crystal & space group & method & remark & bulk-to-shear modulus ratio & compressional wave velocity [km s⁻¹] & shear wave velocity [km s⁻¹] & average elastic wave velocity v$_{m}$ [km s⁻¹] & Debye temperature θ$_{D}$ [K] & κ$_{min}$ [W m-1 K-1] \\
\hline
Ga$_{4}$InPt$_{3}$La$_{2}$ & P-4m2 & r2SCAN & metallic, and in good metals electrons carry most of the heat & 3.49 & 3.91 & 1.78 & 2.01 & 219 & 0.56 \\
AuPd$_{5}$Si & P4/mmm & r2SCAN & metallic, and in good metals electrons carry most of the heat & 3.21 & 4.60 & 2.16 & 2.43 & 290 & 0.80 \\
AgTaP$_{4}$O$_{13}$ & P2$_{1}$2$_{1}$2$_{1}$ & r2SCAN & - & 1.29 & 4.29 & 2.65 & 2.92 & 365 & 0.94 \\
TlSrPS4 & Pnma & r2SCAN+rVV10 & - & 2.38 & 3.23 & 1.68 & 1.88 & 190 & 0.42 \\
CrAsTe & Pca2$_{1}$ & r2SCAN & - & 1.41 & 4.79 & 2.89 & 3.20 & 341 & 0.75 \\
BiNiTi$_{3}$ & P2$_{1}$/m & r2SCAN & metallic, and in good metals electrons carry most of the heat & 2.24 & 4.67 & 2.47 & 2.76 & 314 & 0.78 \\
ZrPd5Al & P4/mmm & r2SCAN & metallic, and in good metals electrons carry most of the heat & 2.42 & 5.16 & 2.66 & 2.98 & 352 & 0.92 \\
Sc$_{2}$CO & Pmmn & r2SCAN & - & 1.32 & 9.24 & 5.67 & 6.26 & 815 & 2.2 \\
In$_{2}$Pt$_{2}$Mg & Pmmn & r2SCAN & metallic, and in good metals electrons carry most of the heat & 4.52 & 3.66 & 1.51 & 1.71 & 190 & 0.51 \\
PdAg$_{3}$F$_{7}$ & Cm & r2SCAN & - & 4.13 & 3.35 & 1.43 & 1.62 & 200 & 0.59 \\
MgCu$_{2}$K$_{3}$F$_{9}$ & P4/mmm & r2SCAN & - & 2.10 & 6.04 & 3.25 & 3.63 & 462 & 1.3 \\
Ca3VN3 & Cmcm & r2SCAN & - & 1.72 & 7.24 & 4.14 & 4.60 & 545 & 1.4 \\
Pt$_{5}$NiMg$_{6}$ & Cmmm & r2SCAN & metallic, and in good metals electrons carry most of the heat & 2.08 & 4.46 & 2.41 & 2.69 & 323 & 0.84 \\
Sn$_{3}$Pt$_{2}$PdYLa$_{2}$ & Amm2 & r2SCAN & metallic, and in good metals electrons carry most of the heat & 2.20 & 4.07 & 2.16 & 2.42 & 252 & 0.57 \\
Ni$_{8}$YCaC$_{2}$ & P6/mmm & r2SCAN & metallic, and in good metals electrons carry most of the heat & 2.78 & 5.86 & 2.89 & 3.24 & 423 & 1.2 \\
BaP$_{4}$Te$_{2}$ & Pnma & r2SCAN+rVV10 & - & 1.67 & 3.76 & 2.17 & 2.41 & 238 & 0.50 \\
AlGa$_{3}$Co$_{4}$ & P4/mmm & r2SCAN & metallic, and in good metals electrons carry most of the heat & 1.87 & 6.13 & 3.43 & 3.82 & 503 & 1.4 \\
In$_{3}$Au$_{2}$Y$_{3}$ & P-62m & r2SCAN & metallic, and in good metals electrons carry most of the heat & 2.16 & 3.84 & 2.06 & 2.30 & 236 & 0.53 \\
Ti2(SO4)3 & P-1 & r2SCAN+U & - & 1.57 & 5.25 & 3.08 & 3.42 & 426 & 1.1 \\
CuInO$_{5}$P & Pnma & r2SCAN & - & 2.63 & 6.54 & 3.29 & 3.69 & 481 & 1.4 \\
Pd$_{6}$SrSb$_{4}$ & P-6m2 & r2SCAN & metallic, and in good metals electrons carry most of the heat & 3.93 & 4.04 & 1.76 & 1.99 & 219 & 0.57 \\
CoY$_{2}$Si$_{2}$ & C2/m & r2SCAN & metallic, and in good metals electrons carry most of the heat & 1.42 & 6.10 & 3.67 & 4.06 & 454 & 1.1 \\
V$_{2}$O$_{3}$F & Cmcm & r2SCAN+U & - & 2.34 & 7.18 & 3.75 & 4.19 & 565 & 1.7 \\
MgY$_{2}$F$_{8}$ & C2/m & r2SCAN & - & 2.27 & 6.07 & 3.20 & 3.57 & 454 & 1.3 \\